First-principles data

When Au₃BiSe₄ (gold bismuth selenide) in I4̄2m is calculated with DFT (LDA), the heat of formation is 0.06 eV atom⁻¹.